Calculated properties

Task: estimate the DFT-PBEsol result for intergranular diffusion of zirconium along the Σ3(112)[1-10] symmetrical tilt boundary of bcc molybdenum (remark: the same calculation in r2SCAN missed its lab check).
Answer: migration barrier of the pair of substitutional Zr and a vacancy on Mo sites (along [1-10]) 1.66 eV and migration barrier of the pair of substitutional Zr and a vacancy on Mo sites (along [11-1]) 1.70 eV